First-principles data

V8Cr [I4/mmm]; DFT-HSE06; density of states within about 0.2 eV of the Fermi level: 1.156 states/eV per atom
Cu2SiSe4 [I-42m]; DFT-PBEsol; density of states within about 0.2 eV of the Fermi level: 0.731 states/eV per atom
TlFeSe2 [C2/m], -3% uniaxial strain along [010]; DFT-r2SCAN (remark: not the ground state; doubtful); density of states within about 0.2 eV of the Fermi level: 0.759 states/eV per atom; energy relative to the unstrained cell: 6.871 meV/atom; uniaxial stress, positive in tension: -2.903 GPa
Li2VF6 [P-31m]; LDA+U; density of states within about 0.2 eV of the Fermi level: 0.534 states/eV per atom; spin polarisation near the Fermi level: 100 %; largest spin moment on one atom: 1.060 μB